Calculated properties

r²SCAN+rVV10 gives TcI2Cl2 [Immm] an electron effective mass for density of states calculations of 6.4 m₀, a CB effective density of states at 300 K of 4e+20 cm^-3, an E(next same-spin CB) − E(lowest CB) of 0.07 eV, a m_h* of 1.9 m₀, a hole density-of-states effective mass of 2.4 m₀ and a N_v at 300 K of 9.1e+19 cm^-3.
r²SCAN+rVV10 gives K2Na3InCl6 [C2/m] an electron effective mass for density of states calculations of 2.1 m₀, a CB effective density of states at 300 K of 7.6e+19 cm^-3, an energy separation between the two lowest conduction bands of 1.00 eV, a m_h* of 2.0 m₀, a hole density-of-states effective mass of 3.3 m₀ and a N_v at 300 K of 1.5e+20 cm^-3.
r²SCAN+rVV10 predicts that Rb3AcPu2S6 [C2/m] has an electron effective mass for density of states calculations of 7.2 m₀, a CB effective density of states at 300 K of 4.9e+20 cm^-3, an E(next same-spin CB) − E(lowest CB) of 0.02 eV, an E_CBM(opposite spin) − E_CBM of 0.85 eV, a m_h* of 10 m₀ and a hole density-of-states effective mass of 4.9 m₀.
r2SCAN meta-GGA gives β-Sr2SiO4 [P21/c] an electron effective mass for density of states calculations of 0.44 m₀, a CB effective density of states at 300 K of 7.4e+18 cm^-3, an energy separation between the two lowest conduction bands of 0.89 eV, a m_h* of 5.2 m₀, a hole density-of-states effective mass of 5.7 m₀ and a N_v at 300 K of 3.4e+20 cm^-3.
r²SCAN+rVV10 gives Rb2KUSe4 [P2/m] an electron effective mass for density of states calculations of 12 m₀, a CB effective density of states at 300 K of 1.1e+21 cm^-3, an E(next same-spin CB) − E(lowest CB) of 0.00 eV, a m_h* of 1.3 m₀, a hole density-of-states effective mass of 1.3 m₀ and a N_v at 300 K of 3.6e+19 cm^-3.
r2SCAN meta-GGA gives GaCr5S8 [Cm] an electron effective mass for density of states calculations of 4.5 m₀, a CB effective density of states at 300 K of 2.4e+20 cm^-3, an E(next same-spin CB) − E(lowest CB) of 0.07 eV, an E_CBM(opposite spin) − E_CBM of 0.01 eV, a m_h* of 2.4 m₀ and a hole density-of-states effective mass of 2.4 m₀.
r²SCAN+rVV10 gives WOF4 [I4] an electron effective mass for density of states calculations of 6.8 m₀, a CB effective density of states at 300 K of 4.4e+20 cm^-3, an energy separation between the two lowest conduction bands of 0.19 eV, a m_h* of 6.3 m₀, a hole density-of-states effective mass of 30 m₀ and a N_v at 300 K of 4.1e+21 cm^-3.
r2SCAN meta-GGA predicts that TbHo2TmN4 [P2/m] has an electron effective mass for density of states calculations of 0.55 m₀, a CB effective density of states at 300 K of 1e+19 cm^-3, an energy separation between the two lowest conduction bands of 0.00 eV, a m_h* of 0.49 m₀, a hole density-of-states effective mass of 1.1 m₀ and a N_v at 300 K of 2.9e+19 cm^-3.
r²SCAN+U gives NaBaVF6 [P312] an electron effective mass for density of states calculations of 15 m₀, a CB effective density of states at 300 K of 1.5e+21 cm^-3, an E(next same-spin CB) − E(lowest CB) of 2.12 eV, an E_CBM(opposite spin) − E_CBM of 1.24 eV, a hole density-of-states effective mass of 27 m₀ and a N_v at 300 K of 3.5e+21 cm^-3.
r2SCAN meta-GGA predicts that K2Zr(NH2)6 [R-3c] has an electron effective mass for density of states calculations of 1.2 m₀, a CB effective density of states at 300 K of 3.2e+19 cm^-3, an energy separation between the two lowest conduction bands of 0.01 eV, a m_h* of 2.1 m₀, a hole density-of-states effective mass of 2.2 m₀ and a N_v at 300 K of 8.1e+19 cm^-3.
r2SCAN meta-GGA gives KNaCmNbO5 [P4/nmm] an electron effective mass for density of states calculations of 1.0 m₀, a CB effective density of states at 300 K of 2.7e+19 cm^-3, an E(next same-spin CB) − E(lowest CB) of 0.06 eV, a m_h* of 3.0 m₀, a hole density-of-states effective mass of 4.2 m₀ and a N_v at 300 K of 2.2e+20 cm^-3.
r2SCAN meta-GGA predicts that Na3Y3TeS8 [R-3m] has an electron effective mass for density of states calculations of 1.2 m₀, a CB effective density of states at 300 K of 3.2e+19 cm^-3, an energy separation between the two lowest conduction bands of 0.61 eV, a m_h* of 1.1 m₀, a hole density-of-states effective mass of 5.3 m₀ and a N_v at 300 K of 3e+20 cm^-3.
r²SCAN+U gives Na2TiV2O6 [C2/m] an electron effective mass for density of states calculations of 2.9 m₀, a CB effective density of states at 300 K of 1.3e+20 cm^-3, an E(next same-spin CB) − E(lowest CB) of 0.50 eV, a m_h* of 5.0 m₀, a hole density-of-states effective mass of 5.3 m₀ and a N_v at 300 K of 3.1e+20 cm^-3.
r²SCAN+rVV10 predicts that Rb3Ac2PuS6 [C2/m] has an electron effective mass for density of states calculations of 17 m₀, a CB effective density of states at 300 K of 1.7e+21 cm^-3, an E(next same-spin CB) − E(lowest CB) of 0.06 eV, a hole density-of-states effective mass of 20 m₀, a N_v at 300 K of 2.2e+21 cm^-3 and a VB1–VB2 splitting in the spin channel of the VBM of 0.16 eV.
r²SCAN+U predicts that CaFeSn(PO4)3 [R3c] has an electron effective mass for density of states calculations of 32 m₀, a CB effective density of states at 300 K of 4.5e+21 cm^-3, an E(next same-spin CB) − E(lowest CB) of 0.02 eV, a m_h* of 2.3 m₀, a hole density-of-states effective mass of 2.6 m₀ and a N_v at 300 K of 1.1e+20 cm^-3.
r²SCAN+rVV10 predicts that CH3CoNa3O7P2 [P21/m] has an electron effective mass for density of states calculations of 22 m₀, a CB effective density of states at 300 K of 2.7e+21 cm^-3, an E(next same-spin CB) − E(lowest CB) of 0.83 eV, a m_h* of 26 m₀, a hole density-of-states effective mass of 19 m₀ and a N_v at 300 K of 2e+21 cm^-3.
r2SCAN meta-GGA gives LiTbP4O12 [C2/c] an electron effective mass for density of states calculations of 0.53 m₀, a CB effective density of states at 300 K of 9.7e+18 cm^-3, an energy separation between the two lowest conduction bands of 0.54 eV, a m_h* of 23 m₀, a hole density-of-states effective mass of 16 m₀ and a N_v at 300 K of 1.6e+21 cm^-3.
r²SCAN+rVV10 gives Mg(SH)I [P63mc] an electron effective mass for density of states calculations of 0.99 m₀, a CB effective density of states at 300 K of 2.5e+19 cm^-3, an energy separation between the two lowest conduction bands of 0.24 eV, a m_h* of 1.6 m₀, a hole density-of-states effective mass of 3.4 m₀ and a N_v at 300 K of 1.6e+20 cm^-3.
r2SCAN meta-GGA gives potassium Kurrol's salt (KPO3) [P21/c] an electron effective mass for density of states calculations of 0.55 m₀, a CB effective density of states at 300 K of 1e+19 cm^-3, an energy separation between the two lowest conduction bands of 0.82 eV, a m_h* of 30 m₀, a hole density-of-states effective mass of 17 m₀ and a N_v at 300 K of 1.7e+21 cm^-3.
r²SCAN+rVV10 predicts that C32H28N6NiO4 [P-1] has an electron effective mass for density of states calculations of 14 m₀, a CB effective density of states at 300 K of 1.3e+21 cm^-3, an E(next same-spin CB) − E(lowest CB) of 0.11 eV, an E_CBM(opposite spin) − E_CBM of 0.10 eV, a hole density-of-states effective mass of 9.3 m₀ and a N_v at 300 K of 7.1e+20 cm^-3.
r2SCAN meta-GGA predicts that NaYRuH6 [F-43m] has an electron effective mass for density of states calculations of 1.4 m₀, a CB effective density of states at 300 K of 4.1e+19 cm^-3, an energy separation between the two lowest conduction bands of 1.33 eV, a m_h* of 27 m₀, a hole density-of-states effective mass of 49 m₀ and a N_v at 300 K of 8.5e+21 cm^-3.
r2SCAN meta-GGA predicts that Na4SeS [P4/mmm] has an electron effective mass for density of states calculations of 0.29 m₀, a CB effective density of states at 300 K of 3.9e+18 cm^-3, an energy separation between the two lowest conduction bands of 1.13 eV, a m_h* of 2.6 m₀, a hole density-of-states effective mass of 11 m₀ and a N_v at 300 K of 8.6e+20 cm^-3.
r²SCAN+rVV10 predicts that Rb3Fe2Se4 [Pnma] has an electron effective mass for density of states calculations of 5.4 m₀, a CB effective density of states at 300 K of 3.2e+20 cm^-3, an E(next same-spin CB) − E(lowest CB) of 0.00 eV, a m_h* of 32 m₀, a hole density-of-states effective mass of 12 m₀ and a N_v at 300 K of 1e+21 cm^-3.
r²SCAN+rVV10 predicts that Mg3Hg2Se5 [I-4m2] has an electron effective mass for density of states calculations of 0.15 m₀, a CB effective density of states at 300 K of 1.5e+18 cm^-3, an energy separation between the two lowest conduction bands of 1.97 eV, a m_h* of 0.87 m₀, a hole density-of-states effective mass of 2.7 m₀ and a N_v at 300 K of 1.1e+20 cm^-3.